DFT (r2SCAN) run on SrCuZnGe₂ (I4̄m2) finished: volume = 19 A^3/atom
r²SCAN+D3(BJ) run on InGa₃S₄ (R3m) finished: volume = 23 A^3/atom